Calculations on Ti$_{4}$S$_{5}$Se$_{2}$Te (space group P3m1, no. 156) (on the lattice of Mo4S5Se2Te) with TASK yield a total magnetic moment per atom of 0.1 Bohr magnetons per atom.
Calculations on CH$_{6}$BF$_{4}$N$_{3}$ (space group R3m, no. 160) with mTASK (remark: doubtful) yield a directional harmonic mean hole mass ⟨1/m$_{h}$*⟩⁻¹ of 5.628 m0.
Calculations on RbAlBiH (space group R3m, no. 160) with PET-OMAD-S (machine-learned potential) yield a ΔH$_{f}$ of -0.2 eV atom⁻¹.
Calculations on SnTe$_{2}$ (space group P6$_{3}$mc, no. 186) with r²SCAN+D3(BJ) yield an atomic volume of 32 Å3/atom.
With r2SCAN, we obtain for Ag$_{7}$In (space group Fmmm, no. 69) a D(E) averaged from about 0.2 eV below to about 0.2 eV above E$_{F}$ of 0.274 states/eV per atom.
With LDA, we obtain for CaScS$_{2}$ (space group R$\bar{3}$m, no. 166) a ΔH$_{f}$ of -2.2 eV atom⁻¹.
With r2SCAN, we obtain for Pu$_{3}$Sn (space group P4mm, no. 99) an atomic volume of 26 Å3/atom.
With HSE06, we obtain for YCo2As2 (space group I4/mmm) an atomic volume of 16 Å3/atom.
Calculations on KO (space group Cmce, no. 64) (+1.5% uniaxial strain along [100], other dimensions held) with B1WC yield a computed VBM–CBM gap of 3.8 eV.
Calculations on ZnN$_{6}$ (space group C2, no. 5) (+0.8% biaxial strain in the (010) plane) with BLYP yield a computed minimum direct energy gap of 3.755 eV.
Calculations on TaNbZn$_{6}$ (space group P4/mmm, no. 123) with r²SCAN-L yield a D(E) averaged from about 0.2 eV below to about 0.2 eV above E$_{F}$ of 0.341 states/eV per atom.
Calculations on In$_{5}$Sb$_{3}$S (space group P6$_{3}$/mcm, no. 193) with PET-OMAD-S (machine-learned potential) (remark: without LO-TO splitting) yield a top zone-centre optical mode of 218 cm^-1.
Calculations on ScTiHf$_{2}$Pd$_{12}$ (space group I4/mmm, no. 139) (-0.5% uniaxial strain along [100]) with PBEsol yield an atomic volume of 15 Å3/atom.
Calculations on CsInBiH (space group P3m1, no. 156) with MACE-MPA-0 (machine-learned potential) yield a lowest zone-center optical phonon frequency (negative if imaginary) of 49.57 cm^-1.
With MACE-MPA-0 (machine-learned potential), we obtain for Y$_{4}$PdCu$_{2}$Zn (space group R$\bar{3}$m, no. 166) a C44 of 32.21 GPa, a Hill-averaged Poisson ratio of 0.292, a polycrystalline longitudinal sound velocity of 4.274 km/s, a transverse acoustic velocity v$_{T}$ in polycrystalline form of 2.318 km/s and a Θ$_{D}$ (elastic) of 275.2 K.
Calculations on WNb2S6 (space group P-6m2) with GFN1-xTB (tight binding) (remark: doubtful: it relaxed to a cell whose proportions differ from the given one's by over 8%) yield a D(E) averaged from about 0.2 eV below to about 0.2 eV above E$_{F}$ of 0.564 states/eV per atom, an arithmetic mean of the Voigt and Reuss shear moduli of 20.73 GPa, an E$_{Hill}$ of 55.95 GPa, a C11 of 132.5 GPa, a C12 of 32.35 GPa and a C13 of 27.25 GPa.
Calculations on Ba$_{4}$CdO$_{5}$ (space group I4/m, no. 87) with MACE-MPA-0 (machine-learned potential) yield an atomic volume of 20 Å3/atom.
Calculations on YPt2Ge2 (space group I4/mmm) with vdW-DF-cx yield an atomic volume of 18 Å3/atom.
With r2SCAN, we obtain for TmCuGe (space group P63mc) (remark: doubtful) a total magnetic moment per atom of 0.6 Bohr magnetons per atom.
Calculations on Zr$_{2}$Co$_{2}$Sn (space group P4/mbm, no. 127) (+3% uniaxial strain along [001], other dimensions held) with PBEsol yield a D(E) averaged from about 0.2 eV below to about 0.2 eV above E$_{F}$ of 0.928 states/eV per atom, an energy difference ΔE with respect to the unstrained lattice of 9.070 meV/atom and a uniaxial stress (+ tensile, − compressive) of 5.685 GPa.
With MACE-MPA-0 (machine-learned potential), we obtain for CaGa4O7 (space group C2/c) (+2.4% uniaxial strain along [100], other dimensions held) an energy difference ΔE with respect to the unstrained lattice of 3.175 meV/atom and a uniaxial stress (+ tensile, − compressive) of 3.001 GPa.
With r²SCAN+rVV10, we obtain for CoSnBi (space group R$\bar{3}$m, no. 166) (remark: doubtful: it includes the strain energy of another functional's geometry) a ΔH$_{f}$ of 0.2 eV atom⁻¹.
Calculations on CrFe3Te4 (space group P-43m) with LDA (remark: doubtful) yield a D(E) averaged from about 0.2 eV below to about 0.2 eV above E$_{F}$ of 1.554 states/eV per atom, a spin polarization near the Fermi level of -47.71 % and a maximum site-projected spin moment of 2.436 μB.
With r2SCAN, we obtain for Nb$_{4}$W$_{5}$Mo (space group P4/mmm, no. 123) (-0.8% uniaxial strain along [100]) a cell length c of 16.14 angstrom, a theoretical density of 13.90 g/cm³, a mean nearest-neighbour (NN) spacing of 2.773 angstrom, a shortest W nearest-neighbour distance of 2.748 angstrom, a distance from tungsten to the furthest atom in its first coordination sphere of 3.255 angstrom and an avg. transverse strain ε$_{T}$ of 0.224 %.